DFT results

monoclinic Na$_2$PbNiO$_4$ (space group C2/c, monoclinic), temperature: 300 | Boltzmann equation in PET-OMat, on a structure that the potential relaxed and DFT didn't | average phonon thermal conductivity at 300 K from Boltzmann transport with an ML potential: 3.05 W m⁻¹ K⁻¹ | highest principal lattice thermal conductivity at 300 K from the Peierls–Boltzmann equation with a machine-learned force field: 3.28 W m⁻¹ K⁻¹ | Boltzmann-transport lattice thermal conductivity κ$_l$ along the poorest-conducting direction at 300 K from a machine-learned force field: 2.90 W m⁻¹ K⁻¹ | max-to-min anisotropy ratio of the phonon thermal conductivity at 300 K from BTE calculations with a machine-learned force field: 1.13 | average isotopically pure lattice thermal conductivity at 300 K (BTE, machine-learning potential): 3.05 W m⁻¹ K⁻¹ | mean relative phonon linewidth at 300 K (BTE, machine-learning potential): 2.84 %
cubic Zr$_3$NbRu$_8$GaSn$_3$ (space group Pm-3m, cubic), temperature: 300 | Boltzmann equation in PET-MAD, on a structure that the potential relaxed and DFT didn't | average phonon thermal conductivity at 300 K from Boltzmann transport with an ML potential: 20.46 W m⁻¹ K⁻¹ | highest principal lattice thermal conductivity at 300 K from the Peierls–Boltzmann equation with a machine-learned force field: 20.46 W m⁻¹ K⁻¹ | Boltzmann-transport lattice thermal conductivity κ$_l$ along the poorest-conducting direction at 300 K from a machine-learned force field: 20.46 W m⁻¹ K⁻¹ | max-to-min anisotropy ratio of the phonon thermal conductivity at 300 K from BTE calculations with a machine-learned force field: 1.00 | average isotopically pure lattice thermal conductivity at 300 K (BTE, machine-learning potential): 25.17 W m⁻¹ K⁻¹ | mean relative phonon linewidth at 300 K (BTE, machine-learning potential): 0.22 %
rhombohedral AlSbO$_3$ (space group R-3, rhombohedral), temperature: 300 | Boltzmann equation in PET-MAD, on a structure that the potential relaxed and DFT didn't | average phonon thermal conductivity at 300 K from Boltzmann transport with an ML potential: 22.75 W m⁻¹ K⁻¹ | average isotopically pure lattice thermal conductivity at 300 K (BTE, machine-learning potential): 22.88 W m⁻¹ K⁻¹ | mean relative phonon linewidth at 300 K (BTE, machine-learning potential): 1.10 % | proportion of lattice thermal conductivity due to interband phonon tunnelling at 300 K (Boltzmann transport, machine-learned interatomic potential): 2.00 % | relative contribution of four-phonon processes to the scattering of heat-carrying modes at 300 K, from the Boltzmann transport equation with a machine-learned potential: 2.0 % | MFP below which phonons contribute 50% of κ$_{lat}$ at 300 K (ML potential, BTE): 152.7 nm
hexagonal MgZrN$_2$ (space group P-6m2, hexagonal), temperature: 300 | Boltzmann equation in PET-MAD, on a structure that the potential relaxed and DFT didn't | average phonon thermal conductivity at 300 K from Boltzmann transport with an ML potential: 43.38 W m⁻¹ K⁻¹ | highest principal lattice thermal conductivity at 300 K from the Peierls–Boltzmann equation with a machine-learned force field: 62.14 W m⁻¹ K⁻¹ | Boltzmann-transport lattice thermal conductivity κ$_l$ along the poorest-conducting direction at 300 K from a machine-learned force field: 34.00 W m⁻¹ K⁻¹ | max-to-min anisotropy ratio of the phonon thermal conductivity at 300 K from BTE calculations with a machine-learned force field: 1.83 | average isotopically pure lattice thermal conductivity at 300 K (BTE, machine-learning potential): 45.44 W m⁻¹ K⁻¹ | mean relative phonon linewidth at 300 K (BTE, machine-learning potential): 1.10 %
orthorhombic CsBaSb (space group Pnma, orthorhombic), temperature: 300 | Boltzmann equation in PET-MAD, on a structure that the potential relaxed and DFT didn't | average phonon thermal conductivity at 300 K from Boltzmann transport with an ML potential: 1.09 W m⁻¹ K⁻¹ | highest principal lattice thermal conductivity at 300 K from the Peierls–Boltzmann equation with a machine-learned force field: 1.45 W m⁻¹ K⁻¹ | Boltzmann-transport lattice thermal conductivity κ$_l$ along the poorest-conducting direction at 300 K from a machine-learned force field: 0.79 W m⁻¹ K⁻¹ | max-to-min anisotropy ratio of the phonon thermal conductivity at 300 K from BTE calculations with a machine-learned force field: 1.83 | average isotopically pure lattice thermal conductivity at 300 K (BTE, machine-learning potential): 1.09 W m⁻¹ K⁻¹ | mean relative phonon linewidth at 300 K (BTE, machine-learning potential): 1.90 %
orthorhombic Mg$_2$ZnO$_3$ (space group Imm2, orthorhombic), temperature: 300 | Boltzmann equation in PET-MAD, on a structure that the potential relaxed and DFT didn't | average phonon thermal conductivity at 300 K from Boltzmann transport with an ML potential: 33.41 W m⁻¹ K⁻¹ | highest principal lattice thermal conductivity at 300 K from the Peierls–Boltzmann equation with a machine-learned force field: 42.36 W m⁻¹ K⁻¹ | Boltzmann-transport lattice thermal conductivity κ$_l$ along the poorest-conducting direction at 300 K from a machine-learned force field: 28.38 W m⁻¹ K⁻¹ | max-to-min anisotropy ratio of the phonon thermal conductivity at 300 K from BTE calculations with a machine-learned force field: 1.49 | average isotopically pure lattice thermal conductivity at 300 K (BTE, machine-learning potential): 35.92 W m⁻¹ K⁻¹ | mean relative phonon linewidth at 300 K (BTE, machine-learning potential): 0.67 %
HgIn2Te4 (space group I-4), temperature: 300 | Boltzmann equation in PET-MAD, on a structure that the potential relaxed and DFT didn't | average phonon thermal conductivity at 300 K from Boltzmann transport with an ML potential: 1.64 W m⁻¹ K⁻¹ | highest principal lattice thermal conductivity at 300 K from the Peierls–Boltzmann equation with a machine-learned force field: 1.66 W m⁻¹ K⁻¹ | Boltzmann-transport lattice thermal conductivity κ$_l$ along the poorest-conducting direction at 300 K from a machine-learned force field: 1.62 W m⁻¹ K⁻¹ | max-to-min anisotropy ratio of the phonon thermal conductivity at 300 K from BTE calculations with a machine-learned force field: 1.02 | average isotopically pure lattice thermal conductivity at 300 K (BTE, machine-learning potential): 1.65 W m⁻¹ K⁻¹ | mean relative phonon linewidth at 300 K (BTE, machine-learning potential): 1.50 %
rhombohedral CuGaO$_2$ (space group R-3m, rhombohedral), temperature: 300 | Boltzmann equation in PET-MAD, on a structure that the potential relaxed and DFT didn't | average phonon thermal conductivity at 300 K from Boltzmann transport with an ML potential: 23.76 W m⁻¹ K⁻¹ | highest principal lattice thermal conductivity at 300 K from the Peierls–Boltzmann equation with a machine-learned force field: 37.06 W m⁻¹ K⁻¹ | Boltzmann-transport lattice thermal conductivity κ$_l$ along the poorest-conducting direction at 300 K from a machine-learned force field: 17.11 W m⁻¹ K⁻¹ | max-to-min anisotropy ratio of the phonon thermal conductivity at 300 K from BTE calculations with a machine-learned force field: 2.17 | average isotopically pure lattice thermal conductivity at 300 K (BTE, machine-learning potential): 24.25 W m⁻¹ K⁻¹ | mean relative phonon linewidth at 300 K (BTE, machine-learning potential): 2.40 %
CsCdSb (space group P213), temperature: 300 | Boltzmann equation in PET-MAD, on a structure that the potential relaxed and DFT didn't | average phonon thermal conductivity at 300 K from Boltzmann transport with an ML potential: 1.15 W m⁻¹ K⁻¹ | highest principal lattice thermal conductivity at 300 K from the Peierls–Boltzmann equation with a machine-learned force field: 1.15 W m⁻¹ K⁻¹ | Boltzmann-transport lattice thermal conductivity κ$_l$ along the poorest-conducting direction at 300 K from a machine-learned force field: 1.15 W m⁻¹ K⁻¹ | max-to-min anisotropy ratio of the phonon thermal conductivity at 300 K from BTE calculations with a machine-learned force field: 1.00 | average isotopically pure lattice thermal conductivity at 300 K (BTE, machine-learning potential): 1.16 W m⁻¹ K⁻¹ | mean relative phonon linewidth at 300 K (BTE, machine-learning potential): 1.90 %
monoclinic RbSbAs (space group C2/m, monoclinic), temperature: 300 | Boltzmann equation in PET-MAD, on a structure that the potential relaxed and DFT didn't | average phonon thermal conductivity at 300 K from Boltzmann transport with an ML potential: 1.10 W m⁻¹ K⁻¹ | highest principal lattice thermal conductivity at 300 K from the Peierls–Boltzmann equation with a machine-learned force field: 1.99 W m⁻¹ K⁻¹ | Boltzmann-transport lattice thermal conductivity κ$_l$ along the poorest-conducting direction at 300 K from a machine-learned force field: 0.63 W m⁻¹ K⁻¹ | max-to-min anisotropy ratio of the phonon thermal conductivity at 300 K from BTE calculations with a machine-learned force field: 3.16 | average isotopically pure lattice thermal conductivity at 300 K (BTE, machine-learning potential): 1.10 W m⁻¹ K⁻¹ | mean relative phonon linewidth at 300 K (BTE, machine-learning potential): 2.40 %
orthorhombic CuPt$_2$BS$_4$ (space group P222$_1$, orthorhombic), temperature: 300 | Boltzmann equation in PET-MAD, on a structure that the potential relaxed and DFT didn't | average phonon thermal conductivity at 300 K from Boltzmann transport with an ML potential: 15.26 W m⁻¹ K⁻¹ | highest principal lattice thermal conductivity at 300 K from the Peierls–Boltzmann equation with a machine-learned force field: 18.16 W m⁻¹ K⁻¹ | Boltzmann-transport lattice thermal conductivity κ$_l$ along the poorest-conducting direction at 300 K from a machine-learned force field: 9.95 W m⁻¹ K⁻¹ | max-to-min anisotropy ratio of the phonon thermal conductivity at 300 K from BTE calculations with a machine-learned force field: 1.83 | average isotopically pure lattice thermal conductivity at 300 K (BTE, machine-learning potential): 15.48 W m⁻¹ K⁻¹ | mean relative phonon linewidth at 300 K (BTE, machine-learning potential): 0.97 %
Mg3ZnO4 (space group Pm-3m), temperature: 300 | Boltzmann equation in PET-MAD, on a structure that the potential relaxed and DFT didn't | average phonon thermal conductivity at 300 K from Boltzmann transport with an ML potential: 19.13 W m⁻¹ K⁻¹ | highest principal lattice thermal conductivity at 300 K from the Peierls–Boltzmann equation with a machine-learned force field: 19.13 W m⁻¹ K⁻¹ | Boltzmann-transport lattice thermal conductivity κ$_l$ along the poorest-conducting direction at 300 K from a machine-learned force field: 19.13 W m⁻¹ K⁻¹ | max-to-min anisotropy ratio of the phonon thermal conductivity at 300 K from BTE calculations with a machine-learned force field: 1.00 | average isotopically pure lattice thermal conductivity at 300 K (BTE, machine-learning potential): 19.87 W m⁻¹ K⁻¹ | mean relative phonon linewidth at 300 K (BTE, machine-learning potential): 1.70 %
Ca2Sb2O5 (space group Pnma), temperature: 300 | Boltzmann equation in PET-MAD, on a structure that the potential relaxed and DFT didn't | average phonon thermal conductivity at 300 K from Boltzmann transport with an ML potential: 3.04 W m⁻¹ K⁻¹ | highest principal lattice thermal conductivity at 300 K from the Peierls–Boltzmann equation with a machine-learned force field: 4.38 W m⁻¹ K⁻¹ | Boltzmann-transport lattice thermal conductivity κ$_l$ along the poorest-conducting direction at 300 K from a machine-learned force field: 1.43 W m⁻¹ K⁻¹ | max-to-min anisotropy ratio of the phonon thermal conductivity at 300 K from BTE calculations with a machine-learned force field: 3.06 | average isotopically pure lattice thermal conductivity at 300 K (BTE, machine-learning potential): 3.06 W m⁻¹ K⁻¹ | mean relative phonon linewidth at 300 K (BTE, machine-learning potential): 2.93 %
orthorhombic KNaMgSiO$_4$ (space group Pca2$_1$, orthorhombic), temperature: 300 | Boltzmann equation in PET-MAD, on a structure that the potential relaxed and DFT didn't | average phonon thermal conductivity at 300 K from Boltzmann transport with an ML potential: 1.70 W m⁻¹ K⁻¹ | average isotopically pure lattice thermal conductivity at 300 K (BTE, machine-learning potential): 1.70 W m⁻¹ K⁻¹ | mean relative phonon linewidth at 300 K (BTE, machine-learning potential): 3.70 % | proportion of lattice thermal conductivity due to interband phonon tunnelling at 300 K (Boltzmann transport, machine-learned interatomic potential): 44.00 % | relative contribution of four-phonon processes to the scattering of heat-carrying modes at 300 K, from the Boltzmann transport equation with a machine-learned potential: 14.0 % | MFP below which phonons contribute 50% of κ$_{lat}$ at 300 K (ML potential, BTE): 13.8 nm
tetragonal Ag$_2$MgSnTe$_4$ (space group I-4, tetragonal), temperature: 300 | Boltzmann equation in PET-MAD, on a structure that the potential relaxed and DFT didn't | average phonon thermal conductivity at 300 K from Boltzmann transport with an ML potential: 1.32 W m⁻¹ K⁻¹ | highest principal lattice thermal conductivity at 300 K from the Peierls–Boltzmann equation with a machine-learned force field: 1.34 W m⁻¹ K⁻¹ | Boltzmann-transport lattice thermal conductivity κ$_l$ along the poorest-conducting direction at 300 K from a machine-learned force field: 1.28 W m⁻¹ K⁻¹ | max-to-min anisotropy ratio of the phonon thermal conductivity at 300 K from BTE calculations with a machine-learned force field: 1.05 | average isotopically pure lattice thermal conductivity at 300 K (BTE, machine-learning potential): 1.33 W m⁻¹ K⁻¹ | mean relative phonon linewidth at 300 K (BTE, machine-learning potential): 3.84 %
tetragonal CuBe$_2$GaTe$_4$ (space group I-4, tetragonal), temperature: 300 | Boltzmann equation in PET-MAD, on a structure that the potential relaxed and DFT didn't | average phonon thermal conductivity at 300 K from Boltzmann transport with an ML potential: 17.86 W m⁻¹ K⁻¹ | highest principal lattice thermal conductivity at 300 K from the Peierls–Boltzmann equation with a machine-learned force field: 18.42 W m⁻¹ K⁻¹ | Boltzmann-transport lattice thermal conductivity κ$_l$ along the poorest-conducting direction at 300 K from a machine-learned force field: 16.74 W m⁻¹ K⁻¹ | max-to-min anisotropy ratio of the phonon thermal conductivity at 300 K from BTE calculations with a machine-learned force field: 1.10 | average isotopically pure lattice thermal conductivity at 300 K (BTE, machine-learning potential): 18.62 W m⁻¹ K⁻¹ | mean relative phonon linewidth at 300 K (BTE, machine-learning potential): 0.70 %